hexagonal ScZrSnC (P-6m2, No. 187), P_C defect, 1 out of 8 | r²SCAN | lattice constant a: 3.411 Å | lattice constant c: 14.73 Å | mean distance from the doped site to its 6 nearest neighbours: 2.470 Å | change in volume per atom: 2.259 %
TaVMo2O11 (R3m), sheet, 2 layers | HSE06+D3 | computed band gap: 2.04 eV